Crystal & Space group & Case & Method & Remark & Result \\
\hline
monoclinic As$_2$Fe$_2$O$_7$ & C2/m, #12 & - & GGA-PBEsol & doubtful & mean distance to the nearest neighbour 1.796 Å; lattice constant b 8.456 Å; lattice constant c 5.034 Å; mean distance from the As site to its 4 nearest neighbours 1.743 Å \\
orthorhombic AlInRaTe$_4$ & I222, #23 & uniaxially strained by +2.4% along [100], zero transverse strain & HSE & - & mean distance to the nearest neighbour 2.826 Å; shortest distance from Ra to its first shell of neighbours 3.728 Å; longest distance from Ra to its first shell of neighbours 3.758 Å \\
orthorhombic germanium ditelluride & Pbcn, #60 & under +4.5% shear between [100] and [001] & r²SCAN & - & mean distance to the nearest neighbour 2.849 Å; shortest distance from Ge to its first shell of neighbours 2.902 Å; longest distance from Ge to its first shell of neighbours 3.191 Å \\
tetragonal Al$_2$SeSi & I$\bar{4}$2d, #122 & lattice fixed to that of Al$_2$SiTe & r²SCAN & - & mean distance to the nearest neighbour 2.539 Å; mean distance from the Se site to its 4 nearest neighbours 2.665 Å \\
LiBaScAs2 & I-4m2 & on the lattice of LiBaScP2 & r²SCAN & - & mean distance to the nearest neighbour 2.774 Å; mean distance from the As site to its 4 nearest neighbours 2.594 Å \\
hexagonal AlGaY & P$\bar{6}$m2, #187 & lattice fixed to that of YAlSi & r²SCAN & - & mean distance to the nearest neighbour 2.647 Å; mean distance from the Ga site to its 3 nearest neighbours 2.405 Å \\
rhombohedral Fe$_2$NiV & R$\bar{3}$m, #166 & lattice fixed to that of MnFe$_2$Ni & r²SCAN & doubtful & mean distance to the nearest neighbour 2.517 Å; mean distance from the V site to its 12 nearest neighbours 2.626 Å \\
monoclinic AsPPdRb$_2$ & P2$_1$/m, #11 & under biaxial strain of +2.4% in the (001) plane, other dimensions fixed & r²SCAN & - & mean distance to the nearest neighbour 2.780 Å; shortest distance from P to its first shell of neighbours 2.292 Å; longest distance from P to its first shell of neighbours 2.411 Å \\
monoclinic GeKMg$_3$P$_4$Rb & P2, #3 & uniaxially strained by +2.4% along [001], zero transverse strain & HSE & - & mean distance to the nearest neighbour 2.688 Å; shortest distance from P to its first shell of neighbours 2.400 Å; longest distance from P to its first shell of neighbours 2.679 Å \\
orthorhombic ordered GaP$_{0.5}$As$_{0.25}$Sb$_{0.25}$ & Pmm2, #25 & lattice fixed to that of Al$_4$P$_2$AsSb & GGA-PBEsol & - & mean distance to the nearest neighbour 2.434 Å; mean distance from the Ga site to its 4 nearest neighbours 2.467 Å \\
orthorhombic Au$_3$NbSe$_2$Te$_2$ & Cmm2, #35 & lattice fixed to that of Ag$_3$NbSe$_2$Te$_2$ & r²SCAN & - & mean distance to the nearest neighbour 2.605 Å; mean distance from the Au site to its 4 nearest neighbours 2.698 Å \\
tetragonal niobium dioxide & P4$_2$/mnm, #136 & lattice fixed to that of TiO$_2$ & r²SCAN & - & mean distance to the nearest neighbour 1.921 Å; mean distance from the Nb site to its 6 nearest neighbours 1.965 Å \\